Computed values

PET-OMat-S (machine-learned potential) run on Sc3ZnAl3Si2 in P-62m finished: formation energy per atom = -0.6 eV/atom
PET-OMat-S (machine-learned potential) run on ordered YPdCd0.5Hg0.5Ge2 in C222 finished: highest Γ-point phonon frequency of the simulation cell = 262.3 cm^-1
DFT (r2SCAN) run on Ag2ZnSiO4 in Pc, +0.5% [001] uniaxial strain finished: lowest optical-branch frequency at the BZ center (negative for an imaginary mode) = 40.30 cm^-1
SevenNet-0 (machine-learned potential) run on InAlP2 in P-4m2, at 1.5 GPa finished: lowest optical-branch frequency at the BZ center (negative for an imaginary mode) = 57.77 cm^-1
PET-OMat-S (machine-learned potential) run on PdPt5Ag2 in Immm, under uniaxial strain of +1.6% in the [001] direction, other dimensions fixed (remark: without LO-TO splitting) finished: highest optical phonon frequency at Γ = 201 cm^-1
DFT-PBEsol run on Fe4PtNi in Cmmm finished: cell volume per atom = 12 A^3/atom
hybrid DFT (HSE06) run on Ti2InC in R3m finished: cell volume per atom = 15 A^3/atom
hybrid DFT (HSE06) run on Pd5Ge in C2/m finished: formation energy per atom = -0.4 eV/atom
DFT-PBEsol run on HfPtAg2 in I4/mmm (remark: without LO-TO splitting) finished: highest optical phonon frequency at Γ = 174 cm^-1
PBEsol on HSE06 bands with spin–orbit coupling run on YSc2InN4 in I4/mmm, -1% [110] uniaxial strain (remark: doubtful) finished: mean electron mobility transverse to the applied stress at 300 K = 185.1 cm²/Vs
HLE17 run on 4H-stannic sulfide, shear strain of +5.4% between the [0001] and [1-100] directions finished: theoretical E_g (direct) = 2.078 eV [experiment: unstrained SnS2 (CdI2 type (C6), P-3m1): smallest direct gap = 2.88 eV (direct transition, optical absorption)]
SevenNet-0 (machine-learned potential) run on K2HfCl2I4 in C2/m finished: cell volume per atom = 40 A^3/atom